First-principles data

monoclinic hafnium(IV) oxide, Lu_Hf–Li_i, charge 0, atom: Li with 5 O at 1.81 to 2.19 Å, 2 Hf at 2.44 to 2.83 Å and 1 Lu at 2.59 Å, part of the defect / DFT (r2SCAN) / ground-state q_Bader(Li) 0.83 e
TiRu (Pm-3m, cubic), Li diffusion via vacancies, occupying the Ti lattice site, associated with a missing Ti atom / DFT (r2SCAN) / Q_B(Li, TS) from Bader charge analysis 0.84 e / transition-state lithium magnetic moment 0 μ_B / defect relaxation volume in the saddle-point configuration -3.5 Å^3 / shortest Li–Ru separation in the transition-state geometry 2.68 Å / shortest Li–Ti separation in the transition-state geometry 2.97 Å
niobium diboride (P6/mmm, hexagonal), Li diffusion via vacancies, occupying the Nb lattice site, associated with a missing Nb atom / DFT (r2SCAN) / Bader charge of Li in the lowest-energy configuration 0.88 e / Li magnetic moment in the lowest-energy configuration 0 μ_B / defect relaxation volume in the ground state -7.3 Å^3 / nearest lithium-boron separation in the lowest-energy state 2.41 Å / nearest lithium-niobium separation in the lowest-energy state 3.09 Å
NbN (P-6m2), Li migration by the interstitial mechanism / DFT (r2SCAN) / Q_B(Li, TS) from Bader charge analysis 0.75 e / transition-state lithium magnetic moment 0 μ_B / defect relaxation volume in the saddle-point configuration 10.6 Å^3 / shortest Li–N separation in the transition-state geometry 1.63 Å / shortest Li–Nb separation in the transition-state geometry 1.89 Å
tantalum(III) nitride (P-62m, hexagonal), Li diffusion via vacancies, occupying the Ta lattice site, associated with a missing Ta atom / DFT (r2SCAN) (remark: a structure wasn't relaxed in its final electronic state) / Bader charge of Li in the lowest-energy configuration 0.89 e / Li magnetic moment in the lowest-energy configuration 0 μ_B / defect relaxation volume in the ground state -5.7 Å^3 / nearest lithium-nitrogen separation in the lowest-energy state 2.20 Å / nearest lithium-tantalum separation in the lowest-energy state 2.84 Å
Li_i in amorphous Ni50Zr50, initially placed in the largest voids and relaxed, averaged over sites / DFT (r2SCAN) (remark: a learned potential made the glass) / atoms-in-molecules (AIM) charge on Li in its relaxed site 0.82 e / volume of the Bader basin of Li at its resting site 3.1 Å^3 / on-site magnetic moment of lithium in its relaxed configuration 0 μ_B / shortest Li–X distance (X = any atom), relaxed geometry 2.39 Å
wolfram (Pm-3n, cubic), point defect Li_i / DFT (r2SCAN) / Li Bader charge 0.74 e / μ(Li) 0 μ_B / trace of the relaxation volume tensor 9.5 Å^3 / shortest Li-W interatomic distance 2.12 Å
wurtzite GaN (P63mc), Al on Ga's site next to interstitial Li, charge +1, atom: Li with 3 N at 1.95 to 1.97 Å and 6 Ga at 2.31 to 2.41 Å, part of the defect / DFT (r2SCAN) / ground-state q_Bader(Li) 0.81 e
molybdenum monophosphide (P-6m2, hexagonal), point defect Li_i / DFT (r2SCAN) / Li Bader charge 0.77 e / μ(Li) 0 μ_B / trace of the relaxation volume tensor 7.3 Å^3 / shortest Li-P interatomic distance 2.03 Å / shortest Li-Mo interatomic distance 2.48 Å
tungsten hemicarbide (P-31m, trigonal), Li diffusion via vacancies, occupying the W lattice site, associated with a missing W atom / DFT (r2SCAN) / Q_B(Li, TS) from Bader charge analysis 0.84 e / transition-state lithium magnetic moment 0 μ_B / defect relaxation volume in the saddle-point configuration -6.9 Å^3 / shortest Li–C separation in the transition-state geometry 2.04 Å / shortest Li–W separation in the transition-state geometry 2.62 Å
Li_i in amorphous Ru80P20, initially placed in the largest voids and relaxed, averaged over sites / DFT (r2SCAN) (remark: a learned potential made the glass) / net Bader charge on Li at the saddle point of the lowest-barrier jump 0.82 e / Li Bader volume in the transition state for the lowest-barrier migration hop 2.6 Å^3 / magnetic moment on Li at the transition state for the lowest-energy-barrier hop 0 μ_B / distance from Li to its nearest atom at the easiest hop's saddle 2.26 Å
Li-for-Ta substitution in amorphous TaC, avg. over sites / DFT (r2SCAN) (remark: a learned potential made the glass) / net Bader charge of Li 0.87 e / volume of the Bader basin of Li 3.2 Å^3 / Li magmom 0 μ_B / separation of the lithium atom from its closest neighbor 2.19 Å
Li-for-Ru substitution in amorphous Ru50Zr50, avg. over sites / DFT (r2SCAN) (remark: a learned potential made the glass) / net Bader charge of Li 0.82 e / volume of the Bader basin of Li 3.2 Å^3 / Li magmom 0 μ_B / separation of the lithium atom from its closest neighbor 2.65 Å
Ti2CN (I4_1/amd, tetragonal), Li diffusion via vacancies, ordered-alloy cell, substitutional defect at Ti as a complex with a Ti monovacancy / DFT (r2SCAN) / Q_B(Li, TS) from Bader charge analysis 0.86 e / transition-state lithium magnetic moment 0 μ_B / defect relaxation volume in the saddle-point configuration 3.1 Å^3 / shortest Li–N separation in the transition-state geometry 2.03 Å / shortest Li–C separation in the transition-state geometry 2.04 Å / shortest Li–Ti separation in the transition-state geometry 2.45 Å
beta-gallium sesquioxide, S_O–Li_i, charge +1, on the O site with 3 Ga at 1.84 to 1.94 Å, atom: Li with 4 O at 1.77 to 2.18 Å and 3 Ga at 2.29 to 2.61 Å, part of the defect / DFT (r2SCAN) / ground-state q_Bader(Li) 0.82 e